Computed values

compound; symmetry; functional; B0 [GPa]
Sc3InYN5; Imm2; PET-OMAD-S (machine-learned potential); 185
tetragonal Sc2As; P4/nmm; DFT-PBEsol; 92
monoclinic InGa3AsSb3; Pm; DFT-PBEsol; 51
rhombohedral Nb2Mo3; R-3m; DFT-HSE06; 243
monoclinic TiZr2S2Se4; C2/m; rVV10; 37
tetragonal Nb8Cr; I4/mmm; DFT-PBEsol; 187
tetragonal K4OCl2; I4/mmm; SevenNet-l3i5 (machine-learned potential); 17
tetragonal K2BeGeTe4; I-4; PET-OMat-S (machine-learned potential); 20
PtS-type PtO; -; DFT-PBEsol; 214
LiSiNO; R3m; PET-OMat-S (machine-learned potential); 120
Hf2TiCN2; Imm2; SevenNet-l3i5 (machine-learned potential); 240
cubic K2GeH6; Fm-3m; DFT-PBEsol; 20